compound & symmetry & functional & conduction-electron mean free path at 300 K calculated with r2SCAN plus any correction for spin-orbit interaction [nm] & phonon contribution to the electrical resistivity at 300 K [μΩ-cm] & r2SCAN resistivity of a square wire of width 8 nm at 300 K, including any spin-orbit correction [μΩ-cm] & electron Drude lifetime τ_D at T = 300 K from r2SCAN, with spin–orbit correction if any [fs] & resistivity anisotropy ρ_max/ρ_min (r2SCAN, with any spin-orbit correction) & r2SCAN electron-phonon resistivity at 300 K in the lowest-resistivity direction, including any SOC correction [μΩ-cm] \\
\hline
CaPtGe (calcium platinum germanide) & Pnma & the Boltzmann equation for a metal (on r²SCAN's electron-phonon coupling, with PBEsol's spin-orbit correction) & 6.1 & 34.75 & 35.9 & 9.8 & 2.08 & 24.22 \\